Calculated properties

crystal	space group	system	method	result
Mg2PtAuGa	C2/c, monoclinic	-	HSE06	computed Eg 0.00 eV
Cs5H3F2	C2/m, monoclinic	+2.4% biaxial strain parallel to (001)	r2SCAN+D4	atomic volume 30.2 Å3/atom
CuAl4InO8	R3m, rhombohedral	-	HSE06	atomic volume 10.0 Å3/atom
Ti3HfCN3	I4mm	-	HSE06	computed Eg 0.00 eV
Pd2AuZn3	P4/mmm	-	optB88-vdW	formation energy -0.52 eV per atom
SrCuNiP2	I-4m2	-	PET-OMat-S (machine-learned potential)	compression modulus 91 GPa
In2BP3	I-4m2, tetragonal	-	M11	computed Eg 5.38 eV
TaAu3	Pmmn, orthorhombic	-	r2SCAN-L	DOS near EF (about ±0.2 eV) 0.317 states/eV per atom